Simulation summary

| Compound | Space group | Case | Method | Remark | Result |
|---|---|---|---|---|---|
| reaction Mo(N(CH3)2)4* → Mo(N(CH3)2)3* + N(CH3)2* on Si-terminated tetragonal MoSi2(112) precovered with 1.2 N(CH3)2 per nm² | - | 1.65 nm² cell | r²SCAN+rVV10//rev-vdW-DF2 | this method puts whole depositions too far uphill | reaction energy (each species adsorbed separately) -2.55 eV |
| cubic Sc2O3 | Ia-3 | Be migration by the interstitial mechanism, path: the lowest for long-range travel, charge +2 | DFT (r2SCAN) | not checked against measurements | lowest principal value of the saddle's elastic dipole less the ground state's orientation average (positive if it expands the crystal) -12.6 eV; middle principal value of the saddle's elastic dipole less the ground state's orientation average (positive if it expands the crystal) -3.8 eV; highest principal value of the saddle's elastic dipole less the ground state's orientation average (positive if it expands the crystal) -1.6 eV |
| aluminium nitride | - | substitutional titanium impurity at the aluminum site (Ti_{Al}), charge -1, 2 unpaired electrons | DFT (PBEsol) | - | on-site force constant of Ti (softest direction) 8.2 eV/Å²; on-site force constant of Ti (intermediate direction) 21.1 eV/Å²; on-site force constant of Ti (stiffest direction) 21.1 eV/Å² |
| GaSb(110) surface without adsorbates | - | reaction Al (adatom) + Ga (top layer) → Al (top layer) + Ga (adatom) (incorporation of an adatom), 1.58 nm² cell | r²SCAN+rVV10 | - | Bader charge of the Al atom (as an adatom) 0.86 e; Bader charge of the Al atom (in the top layer) 1.48 e |
| hydroxylated anatase TiO2(001) slab with 4.7 terminally bound OH per nm² of surface | - | C atom (bonded to 2 H and 2 C) of intact adsorbed EtCOOH, coverage 0.78 per nm² | r²SCAN on r²SCAN+rVV10 geometries | the real surface's full reconstruction is left out | Bader charge of C (ground state) 0.01 e; Bader charge of C (with the core hole, counting its charge) -1.07 e; adsorbate's gain of Bader electrons with the core hole (which overstates the charge transfer) 0.13 |
| hafnium zirconate | Pc | substitutional silver impurity at the hafnium site (Ag_{Hf}), net spin 0 μB at charge -1 and 1 μB at charge -2 | hybrid DFT (HSE06) | such energies were too low in their lab check | vertical emission energy if radiative (electron capture at charge -1) 2.70 eV; vertical photoionization energy (electron release from charge -2) 4.85 eV |
| Al0.75Sc0.25N in the NaCl (B1) structure containing 2.08% calcium and 2.08% silicon on the metal sites | - | stress-free, one quasi-random Al34Sc12SiCaN48 cell | r²SCAN+rVV10 | not checked against measurements | lattice constant a 4.185 Å |
| aqueous conversion of [Ni(H2O2)(O2)(H2O)4]⁺ (octahedral, quartet, ligand bound by 1 O and 1 OH, protonated at O and coordinated O) to [Ni(H2O2)(O2)(H2O)3]⁺ (square pyramidal, doublet, ligand bound by 1 O and 1 OH, protonated at O and coordinated O) | - | balanced by liquid water; ligand, in any protonation state: peroxide | ωB97M-V/SMD//B3LYP-D4 with no outer waters | not checked against measurements; a ligand is largely a radical, so the oxidation state is only formal | standard Gibbs energy change at 25 °C 51.8 kJ/mol |
| reaction HfI4(g) + 2 SiH2I2(g) → HfSi2(s) + 2 H2(g) + 8 I(g) | - | - | rev-vdW-DF2 | this method missed its lab check, putting depositions too far uphill | electronic reaction energy 14.52 eV; reaction free energy with each gas at 1 bar (200 °C) 11.27 eV; reaction free energy with each gas at 1 bar (300 °C) 10.60 eV; reaction free energy with each gas at 1 bar (400 °C) 9.93 eV |
| cubic yttrium(III) oxide | - | zirconium–calcium defect pair (Zr_{Y}–Ca_{Y}), charge +1, spin 1/2, on the Y site with 6 O at a mean 2.28 Å and the Y site with 6 O at a mean 2.28 Å, about C1 symmetry, nucleus: O with 3 Y at 2.30 to 2.54 Å and 1 Ca at 2.50 Å, with the most spin | DD-PBE0 on HSE06 geometries | - | isotropic ¹⁷O hyperfine coupling a -37.0 MHz; axial ¹⁷O hyperfine coupling b (A∥ = a + 2b) -119 MHz; quadrupole coupling eQVzz/h of ¹⁷O -15.3 MHz; net spin on the atom (in its Voronoi cell) 0.817 electrons |
| lone Hf ad-atom on Pd(111) | - | - | transition-state theory on r²SCAN+rVV10 with PBEsol's prefactor | this method missed its lab check on barriers; the slab's magnetism may be an artefact | rate per path of hopping in the easiest direction (25 °C) 3.8e+10 s⁻¹; rate per path of hopping in the easiest direction (100 °C) 8.6e+10 s⁻¹ |
| the reaction TiF4* → TiF3* + F* on Si-terminated C54-TiSi2(111) precovered with 10.3 Cl per nm² | - | 1.36 nm² cell | RPBE//rev-vdW-DF2 | the surface itself rearranges; counts from the reactant's rearranged layer; the top may be too high, as its layer is in a higher form than the reactant's; may include a further rebuilding of the surface; a lower path, on which other bonds change too, may exist; only an estimate, as no saddle converged | energy of the transition state relative to the gas-phase reactant 3.83 eV; energy of the transition state less that on the clean surface, both relative to the gas 3.15 eV |
| cubic diamond (carbon) | - | substitutional osmium impurity (Os_{C}), charge -1, spin 1/2, about C3v symmetry, nucleus: C with 4 C at 1.51 to 1.55 Å, 3.82 Å from the atom with the most spin, mean of 3 alike | DD-PBE0 on HSE06 geometries | - | isotropic ¹³C hyperfine coupling a 42.9 MHz; axial ¹³C hyperfine coupling b (A∥ = a + 2b) 2.09 MHz; net spin on the atom (in its Voronoi cell) 0.023 electrons |
| indium cluster (n = 4) on a monolayer MoTe2 support | - | lowest form found, unreacted with the surface | DFT (PBEsol) | the same calculation in r2SCAN+rVV10 missed its lab check | binding energy per atom against isolated adatoms (positive if bound) 0.57 eV; energy to detach one atom as an isolated adatom 1.25 eV; binding energy per atom against free atoms (positive if bound) 1.86 eV; energy to split into adsorbed clusters of 2 and 2 atoms 1.55 eV |
| perovskite SrTiO3 with 4 Ba for Sr in 8 formula units | - | one quasi-random cell, (110) film clamped to the lattice of SrRuO3, space group Cc, pseudocubic axes a ≤ b | DFT (PBEsol) | not checked against measurements; functionals give different space groups; for one orientation of the dopants | lattice constant a 3.936 Å; lattice constant b 3.936 Å; lattice constant c 3.900 Å; volume per formula unit 60.41 Å³; mean bond angle at the anions that join octahedra 174.4 degrees; largest deviation of a cell angle from 90° 1.0 degrees |
| platinum cobaltate | R-3m | delafossite structure, in shear on (0001) along [01-10], other stresses relaxed | DFT (r2SCAN) | - | true shear stress (at 38.5% shear strain) 33.0 GPa; true shear stress (at 42% shear strain) 20.7 GPa |